Computed values

Nd5Co2O12 in C2/m, #12, transition: Curie by DFT-r2SCAN => energy of the spin-disordered state relative to the magnetically ordered state 19 meV per spin, proportion of spin magnitude preserved under magnetic disorder 102 %, pressure change ΔP induced by magnetic disorder 0.0 GPa